DFT results

compound, space group, functional, calculated VBM–CBM gap [eV], measured
TlAl2F7, Cmcm, HSE06, 5.23, -
K5I4, C2/m, HSE06, 0.00, -
AgI, Fm-3m, DD-r2SCANH with spin-orbit coupling, 1.84, AgI (phase not stated): band gap = 2.82 eV
Fe2TiS4, C2/m, r2SCAN, 0.11, -
Cs2Si2S5, I-42m, HSE06, 4.45, -
Cs3Bi, Fm-3m, HSE06, 0.75, band gap = 0.55 eV (β)
RaLu2Se2Br4, P21/m, HSE06, 2.78, -
CsLuHfO4, P2_1/m, HSE06, 5.14, -
NaLiLu2O4, Cccm, HSE06, 5.80, -
Ca2GeO4, Fd-3m, r2SCAN+U, 2.95, -
YCo4Ni, P6_3/mmc, r2SCAN, 0.00, -
Sr4O2TeSe, P4mm, r2SCAN+rVV10, 2.52, -